Simulation summary

CdSnWO6 (space group P42nm), neutral Cd vacancy, 36-atom cell / r²SCAN+D3(BJ)-ATM / net spin magnetization integrated over the cell: 1.998 Bohr magnetons / largest local spin magnetic moment μ_spin: 0.511 Bohr magnetons
RuFe₂Al₃ (space group P4/mmm) / MGGAC / DOS near EF (about ±0.4 eV): 0.550 states/eV per atom / spin polarization around the Fermi energy: -50.33 % / largest local spin magnetic moment μ_spin: 2.293 Bohr magnetons
CaZrIr2 (space group P4/mmm), neutral Zr-on-Ir antisite, 32-atom cell / DFT (r2SCAN) / DOS near EF (about ±0.4 eV): 0.464 states/eV per atom
Sc₃PtGa₅ (space group P6̄2m) / HISS / DOS near EF (about ±0.4 eV): 0.171 states/eV per atom
beta-HgS (space group F-43m), Au substituting for Hg, 1 in 27 / DFT (r2SCAN) / a-axis lattice constant: 5.917 angstrom / mean distance between the dopant and its 4 nearest neighbours: 2.473 angstrom / ΔV_atom/V_atom: -0.642 %
LaAu₅ (space group P6/mmm), scandium replacing lanthanum, 1 out of 6 / MACE-MPA-0 (machine-learned potential) / ΔE_sub: 1.05 eV
Cu₃AsTe₄ (space group I4̄2m) / DFT (r2SCAN) / DOS near EF (about ±0.4 eV): 0.389 states/eV per atom
ZrNi2Cu (space group I4/mmm), neutral Zr-on-Ni antisite, 32-atom cell / DFT (PBEsol) / DOS near EF (about ±0.4 eV): 0.548 states/eV per atom
La₂In (space group Pnma), (010) surface, film 11.1 angstroms in thickness / HSEsol / theoretical band gap Eg: 0.00 eV
Ta₂BSe₂ (space group R3̄m), sheet, thickness of 3 layers / HSE06+D3(BJ) / DOS near EF (about ±0.2 eV): 0.256 states/eV per atom
L12 Fe₃Ge, manganese replacing iron, 1 out of 24 / DFT (r2SCAN) / a-axis lattice constant: 3.665 angstrom / mean distance between the dopant and its 12 nearest neighbours: 2.606 angstrom / ΔV_atom/V_atom: -0.077 %
Li₂TeI₆, neutral lithium-on-tellurium antisite defect in a sheet, 63-atom supercell, referenced to the pure elements / DFT (LDA) (remark: doubtful: it includes the strain energy of another functional's geometry) / formation energy E_f: 0.76 eV
Ca₂HfZrSb₄ (space group P2/m), selenium replacing antimony (next to 3 Ca, 1 Hf and 2 Zr), 1 out of 16 / hybrid DFT (HSE06) / ΔE_sub: -1.38 eV
V5Al3 (space group C2/m), Nb substituting for V (next to 4 Al and 8 V), 1 in 20 / PET-OMat-S (machine-learned potential) / ΔE_sub: 0.14 eV
RhBiS2 (space group R-3m), neutral S-on-Rh antisite, 28-atom cell, from the pure elements / SevenNet-l3i5 (machine-learned potential) / formation energy E_f: 2.49 eV
MoCoRhCu (space group I4̄m2) / HSE03 / polycrystalline transverse sound velocity: 3.100 km/s / elastic Debye temperature θD: 444.7 K
Rb4MnBr6 (space group R-3c), neutral Br vacancy, 44-atom cell / DFT (PBEsol) / net spin magnetization integrated over the cell: 19.04 Bohr magnetons / largest local spin magnetic moment μ_spin: 4.363 Bohr magnetons
Ag5BiTe6 (space group C2/m), (010) surface, 18.6 Å film / r²SCAN+SOC / E_vac − EF: 4.84 eV
ordered PbSe₀.₇₅Te₀.₂₅ (space group Imm2), (100) surface, film 9.3 angstroms in thickness / hybrid DFT (HSE06) (remark: doubtful: it includes the strain energy of another functional's geometry) / surface energy σ: 0.19 J/m2
ScZnSn (space group Pnma), (100) surface, film 13.3 angstroms in thickness / DFT (r2SCAN) / DOS near EF (about ±0.2 eV): 0.504 states/eV per atom
ordered Ga₀.₂Al₀.₈N (space group I4̄), (100) surface, film 3.5 angstroms in thickness / DFT (r2SCAN) / electron affinity (EA): 4.73 eV
Ti2RuRh (space group Fm-3m), (110) surface, 4.3 Å film / DFT (PBEsol) / surface energy σ: 2.21 J/m2
AlSiP₃ (space group Pnma), (100) surface, film 5.9 angstroms in thickness / hybrid DFT (HSE06) (remark: doubtful: the cells may differ in a second way, such as a distortion that only some of them made, so their differences needn't come from the stated change) / theoretical lowest direct bandgap: 1.970 eV
chalcopyrite copper aluminum disulfide, germanium replacing copper, 1 out of 10 / BEEF-vdW / net spin magnetization integrated over the cell: 0.996 Bohr magnetons / largest local spin magnetic moment μ_spin: 0.237 Bohr magnetons